r²SCAN+rVV10 gives a (111)-oriented surface of AsBi2Sb (Fd-3m) (remark: perhaps lowered by a distortion) a surface energy per unit area of 0.48 J/m^2.
r²SCAN predicts that a (310)-oriented surface of Cu6NbTaTe8 (F-43m) has a surface energy per unit area of 0.53 J/m^2.
r²SCAN gives a (013)-oriented surface of AlGaRb2Sn4 (P21) (remark: may be polar) a surface energy per unit area of 0.43 J/m^2.
r²SCAN+rVV10 gives the (01-15) surface of MgAs2I2 (R-3m) a surface energy per unit area of 0.30 J/m^2.
r²SCAN+rVV10 predicts that the (10-14) surface of TlBiSe2 (R-3m) has a surface energy per unit area of 0.38 J/m^2.
GGA-PBEsol gives a (101)-oriented surface of AuOs2Sb3Zr3 (Imm2) (remark: may be polar) a surface energy per unit area of 1.59 J/m^2.
r²SCAN+rVV10 gives the (12-32) surface of Na4CoGa3O8 (R-3m) (no spin) a surface energy per unit area of 1.44 J/m^2.
r²SCAN+U predicts that a (10-12)-oriented surface of CrO6ScTe (P-31c) has a surface energy per unit area of 1.30 J/m^2.
r²SCAN gives a (10-11)-oriented surface of NbW3 (R-3m) a surface energy per unit area of 3.65 J/m^2.
r²SCAN predicts that a (171)-oriented surface of As2B5O26P4PtV (P2) (remark: may be polar) has a surface energy per unit area of 0.84 J/m^2.
r²SCAN predicts that a (20-21)-oriented surface of Hf4S3Se (P-6m2) has a surface energy per unit area of 1.65 J/m^2.
r²SCAN+rVV10 predicts that the (01-13) surface of HgCd2PoTe2 (P3m1) has a surface energy per unit area of 0.35 J/m^2.
r²SCAN gives a (221)-oriented surface of AlLa3Te6 (Cmc21) a surface energy per unit area of 0.39 J/m^2.
r²SCAN predicts that a (001)-oriented surface of AsSb3Zn2 (P41) has a surface energy per unit area of 0.31 J/m^2.
r²SCAN gives a (116)-oriented surface of Be2C3Si2 (I-4m2) a surface energy per unit area of 2.36 J/m^2.
r²SCAN predicts that a (110)-oriented surface of Cs4Se4V (P-421c) (remark: may be polar) has a surface energy per unit area of 0.22 J/m^2.